First-principles data

Q: What does LAK give for a neutral Zn vacancy (site 6 of 6) in Zn6S3SeTe2 in Cm (24-atom cell, from the pure elements) (remark: doubtful: it includes the strain energy of another functional's geometry)?
A: The formation energy is 2.82 eV.

Task: estimate the DFT (LDA) result for a neutral vacant carbon site (Va_C) (site 2 of 3) in ordered Zr₀.₂₅Ti₁.₇₅C in Pm, no. 6 (36-atom cell, from the pure elements) (remark: doubtful: it includes the strain energy of another functional's geometry).
Answer: formation energy 3.15 eV

Q: What does DFT (PBEsol) give for a neutral vacant palladium site (Va_Pd) in PdAu₃ in Pmm2, no. 25 (32-atom cell, Au-rich)?
A: The formation energy is 0.86 eV.

Q: What does MACE-MPA-0 (machine-learned potential) give for a neutral Ba interstitial in Ba2Pt6BSb in R-3m (30-atom cell, from the pure elements)?
A: The formation energy is 1.59 eV.

Q: What does MACE-MPA-0 (machine-learned potential) give for a neutral vacant nitrogen site (Va_N) (site 8 of 8) in YSc₆InN₈ in R3m, no. 160 (48-atom cell, from the pure elements)?
A: The formation energy is 3.33 eV.

Task: estimate the r²SCAN+SOC result for neutral interstitial tin (Snᵢ) in Ba₂Mg₄Sn₃Sb in P4̄m2, no. 115 (40-atom cell, from the pure elements) (remark: doubtful: it includes the strain energy of another functional's geometry).
Answer: formation energy 2.59 eV

Q: What does hybrid DFT (HSE06) give for a neutral vacant tellurium site (Va_Te) (site 2 of 2) in TlAsTe₂ in R3m, no. 160 (28-atom cell, from the pure elements) (remark: doubtful: it includes the strain energy of another functional's geometry)?
A: The formation energy is 1.78 eV.

Task: estimate the SevenNet-l3i5 (machine-learned potential) result for a neutral N interstitial in MnPd14Ga in P4/mmm (32-atom cell, from the pure elements).
Answer: formation energy 0.74 eV

Q: What does rev-vdW-DF2 give for a neutral vacant thallium site (Va_Tl) in thallous bromide (TlBr) in Cmcm, no. 63 (24-atom cell, Br-rich)?
A: The formation energy is 0.10 eV.

Q: What does SevenNet-l3i5 (machine-learned potential) give for a neutral P vacancy (9-fold site) in MnPdP in P31m (27-atom cell, from the pure elements)?
A: The formation energy is 2.18 eV.

Task: estimate the MS2 result for a neutral vacant arsenic site (Va_As) (site 4 of 4) in InGa₅P₂As₄ in Cm, no. 8 (36-atom cell, from the pure elements) (remark: doubtful: it includes the strain energy of another functional's geometry).
Answer: formation energy 3.32 eV

Task: estimate the PBEsol+D3(BJ) result for a neutral gallium-on-aluminum antisite (Ga_Al) (3-fold site) in Ga₅Al₂N₅P₂ in P1, no. 1 (28-atom cell, from the pure elements) (remark: doubtful: it includes the strain energy of another functional's geometry).
Answer: formation energy 1.37 eV

Task: estimate the optB88-vdW result for neutral interstitial tungsten (Wᵢ) in SrW₄O₁₂ in Im3̄m, no. 229 (34-atom cell, from the pure elements) (remark: doubtful: it includes the strain energy of another functional's geometry).
Answer: formation energy 4.93 eV

Q: What does DFT (r2SCAN) give for a neutral vacant nickel site (Va_Ni) (site 3 of 4) in TaFe₂Ni₉ in P4/mmm, no. 123 (48-atom cell, from the pure elements)?
A: The formation energy is 1.86 eV.

Q: What does DFT (LDA) give for a neutral vacant platinum site (Va_Pt) (next to 12 Pt) in Pt₇Ge in Fm3̄m, no. 225 (32-atom cell, Pt-rich) (remark: doubtful: it includes the strain energy of another functional's geometry)?
A: The formation energy is 1.54 eV.

Task: estimate the DFT (r2SCAN) result for neutral interstitial copper (Cuᵢ) in RhTaO₄ in P2/c, no. 13 (48-atom cell, from the pure elements).
Answer: formation energy 3.45 eV